First-principles data

Within r2SCAN+rVV10, the reaction Si2Cl6 → SiCl3* + SiCl3* (dissociative adsorption; SiCl3 = trichlorosilyl) on bare (101) surface of anatase TiO2 (cell area 1.16 nm²) is found to have a length of the new Si-O bond in the product of 1.61 Å and a length of the new Si-Ti bond in the product of 2.68 Å.
The reaction O-SiH(NMe2)(OH)* + H2O → O-SiH(OH)2* + HNMe2 (co-reactant's ligand exchange; following O-H* + SiH(NMe2)3 → O-SiH(NMe2)2* + HNMe2 and then O-SiH(NMe2)2* + H2O → O-SiH(NMe2)(OH)* + HNMe2; the grafted Si is bonded to one O of the surface) on α-cristobalite SiO2(101) with 4.9 single silanols per nm² (1.63 nm² cell) was studied in r2SCAN+rVV10, where its length of the new Si-O bond in the product equals 1.67 Å and its length of the new H-O bond in the product equals 0.97 Å.
The reaction O-H* + SiH3(NiPr2) → O-SiH3* + HNiPr2 (first ligand exchange) on hydroxylated monoclinic ZrO2(-111), with 2.3 terminal OH, 2.3 bridging OH and 2.3 H2O per nm² (1.33 nm² cell) was studied in r2SCAN+rVV10 (remark: other bonds change too), where its length of the new Si-O bond in the product equals 1.66 Å.